Computed values

the gas-phase reaction Mo(CO)5 + HOSiH2OSiH2OH → MoH(OSiH2OSiH2OH)(CO)5, second reactant: a molecular model of a pair of neighbouring silanols; surface modeled: silica by ωB97X-D3(BJ) (remark: the path may end in a higher isomer of the product) -> zero-point contribution to the reaction enthalpy -5.7 kJ/mol